First-principles data

Compound, System, Functional, Remark, Result
H transfer to the surface (SiH3CH3* → SiH2CH3* + H*) on the Si-terminated TaSi2(10-12) slab with a preadsorbed I layer of 6.5 atoms nm⁻², 1.53 nm² cell, optB88-vdW//rev-vdW-DF2, "the same calculation in rev-vdW-DF2 missed its lab check on clean surfaces' barriers; an adsorbed state may be short-lived; the surface itself rearranges; the barrier may be far too high, as the path may not begin at the reactant's lowest pose; the layer rearranges into a higher form than its reference, and a lower one may exist; the search may have missed a lower arrangement of the layer; the barrier may be far too high, as the top wasn't joined to the reactant; getting through the layer probably has a higher barrier; no saddle, as the path falls straight to the products", proposed-path E_max relative to infinitely separated product adsorbates 0.70 eV
"*N2O → *N2 + *O on CH2CHCHCH2*-precovered Mo(110), 1.8 CH2CHCHCH2* nm⁻²", 1.12 nm² cell, r2SCAN+rVV10//rev-vdW-DF2, "the same calculation in rev-vdW-DF2 missed its lab check on clean surfaces' barriers; the layer has a lower arrangement that the search missed; the layer rearranges into a higher form than its reference, and a lower one may exist; no saddle, as the path falls straight to the products; the top lies below the separated reactants or products", "proposed-path E_max relative to infinitely separated product adsorbates 3.57 eV; highest energy on the proposed pathway, relative to the vapor-phase reactant -3.19 eV"
the reaction Si2H6* → SiH3SiH2* + H* on Si-terminated PtSi(011) (axes b < a < c) precovered with 17.7 Pt per nm², 1.58 nm² cell, RPBE//rev-vdW-DF2, "a pose with a barely broken bond is lower; an adsorbed state may be short-lived; no saddle, as the path falls straight to the products; a reactant or product has no intact minimum", proposed-path E_max relative to infinitely separated product adsorbates 1.60 eV
"CuI* → Cu* + I*, θ-CuAl2(001), Al-terminated, 6.8 CH3·nm⁻² pre-adsorbed", 1.46 nm² cell, r2SCAN+rVV10//rev-vdW-DF2, "the same calculation in rev-vdW-DF2 missed its lab check on clean surfaces' barriers; the surface itself rearranges; the layer rearranges into a higher form than its reference, and a lower one may exist; an adsorbed atom has sunk below the surface; no saddle, as the path falls straight to the products; the top lies below the separated reactants or products", proposed-path E_max relative to infinitely separated product adsorbates 0.52 eV
H transfer to the surface (SiH4* → SiH3* + H*) on the Si-terminated CoSi2(111) slab with a preadsorbed Co layer of 5.4 atoms nm⁻², 1.12 nm² cell, optB88-vdW//rev-vdW-DF2, the same calculation in rev-vdW-DF2 missed its lab check on clean surfaces' barriers; no saddle was found on the path, "proposed-path E_max relative to infinitely separated product adsorbates 0.79 eV; highest energy on the proposed pathway, relative to the vapor-phase reactant -1.55 eV"
cleavage of adsorbed NiCl2 to adsorbed NiCl plus adsorbed Cl on Ni-terminated δ-Ni2Si(100) (b < a < c) precovered to 22.9 Ni per nm², 1.05 nm² cell, RPBE//rev-vdW-DF2, no saddle was found on the path, "proposed-path E_max relative to infinitely separated product adsorbates 0.30 eV; highest energy on the proposed pathway, relative to the vapor-phase reactant -2.91 eV; adsorbate-induced change in the proposed pathway's maximum energy with respect to the clean surface (gas reference) -0.39 eV"
SiH2Cl2* → SiHCl2* + H* reaction on Ru-precovered (16.5 Ru/nm²) RuSi(110) of CsCl type with Ru/Si termination, 0.97 nm² cell, rev-vdW-DF2, this method missed its lab check on clean surfaces' barriers; the surface itself rearranges; the program warned about an electronic state; an adsorbed state may be short-lived; no saddle was found on the path; further bonds break past the saddle, proposed-path E_max relative to infinitely separated product adsorbates 2.22 eV